Calculated properties

[rVV10] rhombohedral SnGe3I8 (R-3m), freestanding sheet, 1 ML: cleavage energy = 0.26 J/m²
[PBEsol] LiNiOS (P3m1): density of states within about 0.2 eV of the Fermi level = 0.525 states/eV per atom, mean Fermi velocity = 3.100 10⁵ m/s
[PBEsol] orthorhombic Al7GaP4As4 (Pmm2), neutral As-on-P antisite defect (As(P)) (next to 4 Al), 32-site supercell, all Δμ = 0 relative to the elemental phases (remark: doubtful: it includes the strain energy of another functional's geometry): formation energy = 0.23 eV
[optB88-vdW] tetragonal NaLiCu2Se2 (P4mm): bulk modulus = 45 GPa
[LDA] rhombohedral Sb2Te3 (R-3m), freestanding sheet, 3-layer slab: computed band gap = 0.24 eV; vs measured: bulk Sb2Te3 (R-3m): band gap 0.3 eV (300 K)
[rev-vdW-DF2] orthorhombic Cs2SnBr3Cl3 (Fmm2) (remark: doubtful: it includes the strain energy of another functional's geometry): energy of mixing from Cs2SnCl6 and Cs2SnBr6 in the Fm-3m structure = 4.933 meV/atom
[PBE] rhombohedral AuFeSe2 (R3m): volume = 24.2 Å³ per atom
[PBEsol] tetragonal InAlN2 (I-42d), (110) surface plane, 5.0 Å thick layer (remark: doubtful: it includes the strain energy of another functional's geometry): surface energy = 1.94 J/m²